First-principles data

BaSr2Ca4 (P3m1) by PET-MAD-S 1.6 (machine-learned potential) => Hill shear modulus 7.97 GPa, VRH-averaged elastic modulus E 19.79 GPa, C11 22.75 GPa, C12 10.08 GPa, C13 3.90 GPa, C33 33.74 GPa
Co5Ni (P-62m), (10-10) surface, 14.8 Å film by MEAM (force field) => E_surf 2.04 J m-2
MgIrP (Pnma) by DFT (r2SCAN) => N(E) within ~0.4 eV of EF 0.297 states/eV per atom
Rb2H2SeO2Cl4 (Cmc21), S_{O} defect (3-fold site), 1 in 8 by DFT (r2SCAN) => calculated widest DOS gap near the Fermi level EF 2.753 eV, calculated occupied-unoccupied gap 2.753 eV
ZrTi3N2 (Amm2), (010) slab, 10.4 Å film by DFT (r2SCAN) => N(E) within ~0.2 eV of EF 0.685 states/eV per atom
Hf4VC5 (R-3m), neutral Hf vacancy (site 1 of 2), 30-atom cell by r2SCAN+SOC => N(E) within ~0.4 eV of EF 0.388 states/eV per atom
Mo2N3 (Cm), (010) slab, 4.3 Å film by optB88-vdW (remark: doubtful: it includes the strain energy of another functional's geometry) => E_surf 2.54 J m-2
KZn4P3 (R-3m), S_{P} defect (6-fold site), 1 in 12 by DFT (PBEsol) => energy of substitution -0.22 eV